Calculated properties

Formula & Space group & Method & Remark & LaIr$_{2}$Ge$_{2}$–LaIr$_{2}$Si$_{2}$ mixing energy (P4/nmm endmembers as reference) [meV/atom] \\
\hline
LaIr2SiGe & I212121 & SOGGA & doubtful: it includes the strain energy of another functional's geometry & 3.094 \\